Simulation summary

With PET-MAD-S 1.6 (machine-learned potential), we obtain for the point defect Cu(Ag) in tetragonal Ti2Ag [I4/mmm, No. 139] (substitution level 1/9) a substitutional energy of 0.07 eV.
With MS-B86bl, we obtain for Ti substituting for In (next to 3 As and 1 P) in In4Ga2PAs5 [C2] (1 in 12) (remark: doubtful: it includes the strain energy of another functional's geometry) a substitutional energy of -0.02 eV.
With r2SCAN+SOC, we obtain for Zr substituting for La in La2NiCuGe2 [P-6m2] (1 in 8) a substitutional energy of 0.90 eV.
With DFT-r2SCAN, we obtain for the point defect Te(Sn) in orthorhombic Ca2SnO4 [Pbam, No. 55] (substitution level 1/8) a substitutional energy of 3.35 eV.
Calculations on the point defect Cd(Al) (next to 5 Al, 8 Cu and 1 Zr) in monoclinic ZrCu7Al5 [Cm, No. 8] (substitution level 1/10) with DFT (LDA) (remark: doubtful: it includes the strain energy of another functional's geometry) yield a substitutional energy of 0.97 eV.
With DFT-HSE06, we obtain for the point defect Ba(Ca) in tetragonal CaHfPd6 [P4/mmm, No. 123] (substitution level 1/4) a substitutional energy of 0.74 eV.
With BLYP, we obtain for Pb substituting for Al in elpasolite Rb2NaAlF6 [Fm-3m] (1 in 4) (remark: doubtful: it includes the strain energy of another functional's geometry) a substitutional energy of 7.75 eV.
With DFT-PBEsol, we obtain for the point defect Ge(In) in orthorhombic YSc2InN4 [Pmmm, No. 47] (substitution level 1/4) a substitutional energy of 0.64 eV.
Calculations on the point defect Zn(Cd) in orthorhombic MgCdSe2 [Pmc2_1, No. 26] (substitution level 1/8) with r2SCAN+rVV10 (remark: doubtful: it includes the strain energy of another functional's geometry) yield a substitutional energy of -0.11 eV.
With r2SCAN+D4, we obtain for the point defect I(Te) in tetragonal Ca4BiTe2Br [I4/mmm, No. 139] (substitution level 1/10) (remark: doubtful) a substitutional energy of 0.84 eV.
With DFT (LDA), we obtain for Ca substituting for Sc in Sc2InAlN4 [Cmmm] (1 in 8) (remark: doubtful: it includes the strain energy of another functional's geometry) a substitutional energy of 3.44 eV.
Calculations on the point defect Nb(Ti) (site 2 of 3) in monoclinic Ti5Ru6Zn [C2/m, No. 12] (substitution level 1/10) with DFT-r2SCAN yield a substitutional energy of 0.49 eV.